DFT results

| compound | case | theory | remark | mean static electronic polarizability [Å³] |
|---|---|---|---|---|
| gaseous ZnEt(NHtBu) | name: (tert-butylamido)(ethyl)zinc | ωB97M-V without VV10//ωB97X-D3(BJ) | not checked against measurements | 16.5 |